* LiNbO3-type MgSiO3, at 4.5 GPa: r²SCAN lattice constant a 4.800 Å, c 12.34 Å, ρ 4.062 g/cm³, average nearest-neighbor distance 1.796 Å, d_min(Si–first shell) 1.749 Å, longest Si bond length in the first coordination shell 1.844 Å; vs measured: MgSiO3 (phase not stated) at ambient pressure: density = 3.192 g/cm³ (298 K)
* InSnF5 (Immm, orthorhombic), +1.5% biaxial strain in the (001) plane: SevenNet-0 (machine-learned potential) energy difference ΔE with respect to the unstrained lattice 3.255 meV atom⁻¹, average in-plane stress (tensile positive) 1.588 GPa
* NaAuF6 (R-3m, rhombohedral), at 1.5 GPa: PET-OMat-S (machine-learned potential) cell volume per atom 13.8 Å³/atom
* Mg2ZnO3 (Immm, orthorhombic): G0W0+BSE real part of the complex refractive index at 589 nm with excitonic effects 1.879
* KNa2POS3 (Cm, monoclinic): SOGGA theoretical electronic band gap 3.04 eV
* Cd3Zn4Se7 (R3m, rhombohedral), -2% biaxial strain in the (0001) plane: MACE-MPA-0+D3(BJ) (machine-learned potential) energy difference ΔE with respect to the unstrained lattice 6.237 meV atom⁻¹, average in-plane stress (tensile positive) -2.030 GPa
* NbNi3 (Fmmm, orthorhombic): GGA-PBEsol bulk modulus B 234 GPa
* Co5Pt (Cmmm): HSE D(E) averaged from about 0.2 eV below to about 0.2 eV above EF 0.277 states/eV per atom, electron spin polarization in an energy window around EF -33.66 %, highest spin moment of any atom 2.197 Bohr magnetons